TiN(111), with a full layer of NH in the places of the next N versus amorphous HfO2 with 6.7 OH per nm², initial uptake of tetrakis(dimethylamido)hafnium after the inhibitor (dimethylamino)trimethylsilane (100 Pa; a full layer wherever it stays), p_precursor = 10 Pa; transition-state theory on r2SCAN+rVV10 (no better than guessing on published processes) (remark: this method missed its lab check on sticking probabilities; first steps on ideal surfaces, not a film's selectivity; one patch of a glass that a learned potential made; the limits are for a further step that takes 1 s or no time; this approach missed its lab check on selectivity; uptake on HfO2 is rough); lower limit of log10 of the uptake rate on NH-covered TiN over that on HfO2 (150 °C) -2.5; lower limit of log10 of the uptake rate on NH-covered TiN over that on HfO2 (250 °C) -1.5; upper limit of log10 of the uptake rate on NH-covered TiN over that on HfO2 (150 °C) 10.5; upper limit of log10 of the uptake rate on NH-covered TiN over that on HfO2 (250 °C) 9.1